Calculations on the (001) facet of Ca$_{4}$La$_{6}$IrPd$_{39}$Al$_{10}$ [Pmm2] with r²SCAN yield an E$_{surf}$ of 1.29 J m-2.
With HSE06, we obtain for LiCa$_{7}$Cu$_{8}$O$_{16}$ [Cm] a magnetic moment of 0.03 μB per atom.
With r²SCAN, we obtain for the (112) facet of W$_{24}$N$_{47}$Br [P1] (remark: perhaps lowered by a distortion) an E$_{surf}$ of 1.29 J m-2.
Calculations on Ba$_{2}$SrBi$_{6}$Ta$_{6}$O$_{27}$ [Immm] with r²SCAN yield an E$_{f}$ of -2.56 eV/atom.
Calculations on YAg5Te4 [C2/c] with r2SCAN+rVV10 yield a magnetic moment of 0.00 μB per atom.
With HSE06+D3, we obtain for CaSnTe$_{2}$ [P4/nmm] a volume per atom of 30.6 Å³ per atom.
Calculations on HfTiWC$_{3}$ [Imm2] with r²SCAN yield a bulk modulus B$_{0}$ of 298 GPa.
Calculations on MnCo$_{10}$Al$_{9}$ [P2$_{1}$/m] with r²SCAN yield an E$_{f}$ of -0.49 eV/atom.
With r2SCAN+U+rVV10, we obtain for copper(II) chromate (CuCrO$_{4}$) [Imma] a maximum atomic magnetic moment μ$_{max}$ of 0.72 μ_B, a magnetisation μ$_{0M}$ of 0.00 T and an energy of the lowest non-ferromagnetic order relative to the ferromagnetic state of -2 meV per magnetic atom.
Calculations on the (310) facet of cubic perovskite SrNbO$_{3}$ with r²SCAN yield an E$_{surf}$ of 1.33 J m-2.
With r²SCAN, we obtain for Mn$_{2}$Co$_{2}$Ni$_{2}$SnGe [R$\bar{3}$m] an E$_{f}$ of -0.24 eV/atom.
With r²SCAN, we obtain for Ca$_{3}$Ag$_{4}$ZnAs$_{4}$S$_{12}$ [R3] a volume per atom of 25.4 Å³ per atom.
Calculations on sodium bismuth sulfide (NaBiS$_{2}$) [C2/c] with r2SCAN+rVV10 yield an E$_{f}$ of -0.87 eV/atom.
Calculations on the (110) facet of Lu$_{3}$Bi$_{5}$O$_{12}$ [I$\bar{4}$3m] with r²SCAN yield an E$_{surf}$ of 0.64 J m-2.
Calculations on BaAc2Te4 [I-42d] with r2SCAN+rVV10 yield an E$_{f}$ of -2.01 eV/atom.
Calculations on Ta$_{13}$W$_{6}$Pb [I4/mmm] with r2SCAN+rVV10 yield an E$_{f}$ of -0.04 eV/atom.
With r2SCAN+rVV10, we obtain for Ba$_{2}$SnSe$_{3}$F$_{2}$ [Pnma] a shear modulus of elasticity of 23 GPa and a modulus of elasticity of 59 GPa.
Calculations on Nb$_{5}$MoTe$_{4}$ [Cmmm] (pair: Mo Nb) with a learned potential yield a lowest energy to swap two atoms with a machine-learned force field (MLFF-optimized cells, not reoptimized by DFT) of -0.03 eV and an E(lowest other ordering) − E(crystal) from an ML potential (ML-relaxed cells without DFT relaxation, smallest cells only unless clearly negative in another) of -1 meV per atom.
With r²SCAN, we obtain for the (001) facet of Mo$_{4}$InB$_{4}$ [Immm] an E$_{surf}$ of 0.95 J m-2.
With r²SCAN, we obtain for SrCa4Ni18 [R3m] (remark: the magnetic order is undecided) a maximum atomic magnetic moment μ$_{max}$ of 0.60 μ_B, a magnetisation μ$_{0M}$ of 0.28 T, a magnitude of the spin polarisation P at the Fermi energy of 55 % and an energy of the lowest non-ferromagnetic order relative to the ferromagnetic state of 0.0 meV per magnetic atom.
Calculations on CrZr$_{2}$VN$_{4}$ [R$\bar{3}$m] with r²SCAN yield a bulk modulus B$_{0}$ of 245 GPa.
Calculations on the (010) facet of Sr$_{3}$NTe [Cmcm] with r²SCAN yield an E$_{surf}$ of 0.27 J m-2.
With r²SCAN, we obtain for Be$_{4}$ThN$_{4}$ [I422] a crystallographic density D$_{x}$ of 5.37 g/cc and a crystal binding energy relative to isolated atoms of 5.54 eV/atom.
Calculations on the (103) facet of Mg$_{5}$Bi$_{2}$Se$_{2}$ [I$\bar{4}$2d] with r2SCAN+rVV10 yield an E$_{surf}$ of 0.64 J m-2.